Computed values

Formula & System & Functional & Remark & Result \\
\hline
aqueous cleavage of the Si-O bond of Si(CH3)2-O in the ring Si(CH3)2O(SiH2O)2 (a cluster model of a low-k organosilicate) by OH⁻ & 3 additional explicit water molecules, 1 M etchant, associative mechanism & ωB97M-V/C-PCM//B3LYP-D4 & this method missed its lab check; the change with temperature is unreliable & common logarithm of the transition-state theory (TST) rate per bond per second in 1 molar etchant at 80 °C 2.6 \\
Ga(OH)2(H2O)–PH2 + H2O (aqueous Ga–P cleavage, GaP cluster model) & hydrolyzed in pure water, 3 more waters included explicitly & PBE0-D3(BJ)/SMD//B3LYP-D4 & this method missed its lab check; the change with temperature is unreliable; the metal has fewer neighbors than in many solids, so may react far more easily than its film; the metal may hold too few waters; ωB97M-V's barriers on metals are below measured ones & log10(k_Eyring/s⁻¹) per bond at 80 °C in pure water 4.2; log10(k_Eyring/s⁻¹) per bond at 160 °C in pure water 4.5 \\
aqueous cleavage of the Al-O bond of Al(OH)2(H2O)-OSi(OH)3 (a cluster model of a silicate of Al) by HF2⁻ with NH4⁺ & microsolvated by 3 additional H2O, c(preassociated etchant) = 1 mol/L, entering ligand first adds to the metal center & LC-ωPBE-D3(BJ)/SMD//B3LYP-D4 & this method missed its lab check; the change with temperature is unreliable; the metal has fewer neighbors than in many solids, so may react far more easily than its film; the metal may hold too few waters; ωB97M-V's barriers on metals are below measured ones; forms with a further bridge, which can be much lower, were left out & base-10 logarithm of the per-bond Eyring rate in s⁻¹ at 80 °C and a pre-associated etchant concentration of 1 mol L⁻¹ 4.5 \\
aqueous SiF3-OPO(OH)2 + HF reaction (Si–O cleavage, cluster model of phosphosilicate glass) & 3 additional explicit water molecules, 1 M etchant, associative mechanism & ωB97M-V/C-PCM//B3LYP-D4 & this method missed its lab check; the change with temperature is unreliable & common logarithm of the transition-state theory (TST) rate per bond per second in 1 molar etchant at 80 °C 5.6 \\
aqueous cleavage of the Ge-Ge bond of Ge(GeH3)(OH)2-GeH3 (a cluster model of germanium) by acid hydrolysis with H3O⁺ & 3 extra explicit H2O, [etchant] = 1 M, direct route, no adduct & ωB97M-V/C-PCM//B3LYP-D4 & this method missed its lab check; the change with temperature is unreliable; probably too high, as the hydronium must stay beside the bond; ωB97M-V's barriers for Ge and SiGe are far above those from measured etch rates & common logarithm of the transition-state theory (TST) rate per bond per second in 1 molar etchant at 80 °C -16.6; common logarithm of the transition-state theory (TST) rate per bond per second in 1 molar etchant at 160 °C -13.1 \\
aqueous oxidation of the Ge-Si bond of GeH-Si at a corner of a ten-atom cage cut from silicon and capped with H, as on a (111) face, with Si elsewhere (a cluster model of SiGe) by peracetic acid & 1 M etchant, +3 explicit H2O, multi-step oxidation & LC-ωPBE-D3(BJ)/SMD//B3LYP-D4 & this method missed its lab check; the change with temperature is unreliable; ωB97M-V's barriers for Ge and SiGe are far above those from measured etch rates & common logarithm of the transition-state theory (TST) rate per bond per second in 1 molar etchant at 80 °C -9.0 \\
the aqueous cleavage of the Si-Sb bond of SiH2(OH)-SbH2 (a cluster model of antimony-doped silicon) by HF & 3 further explicit waters, etchant at 1 mol/L, associative path & r²SCAN-D4/SMD//B3LYP-D4 & this method missed its lab check; the change with temperature is unreliable & common logarithm of the transition-state theory (TST) rate per bond per second in 1 molar etchant at 80 °C 4.1 \\
aqueous cleavage of the Si-O bond of Si(OH)F2-OH by OH⁻ & 3 additional explicit water molecules, 1 M etchant, associative mechanism & ωB97M-V/C-PCM//B3LYP-D4 & this method missed its lab check; the change with temperature is unreliable & common logarithm of the transition-state theory (TST) rate per bond per second in 1 molar etchant at 80 °C 2.8 \\